Simulation summary

Within HSE06, ScInHfO5 (Pnma, #62) is found to have a calculated band gap of 4.0 eV. LAMOX (P1, #1) was studied in HSE06, where its calculated band gap equals 4.2 eV.